DFT results

We ran r²SCAN+rVV10 on a free-standing (201) film of 12 cation layers cut from antipolar orthorhombic (Pbca) Hf0.5Zr0.5O2 (indexed on a 10.0 × 5.2 × 5.1 Å cell, Hf and Zr in alternate planes, bare) (remark: not checked against measurements; the k-mesh can miss a band edge) and found that its energy from the valence band maximum to the vacuum level (average of both surfaces) is 6.11 eV, its Eea averaged over the two sides is 1.95 eV and its computed band-gap energy (counting any surface states) is 4.16 eV.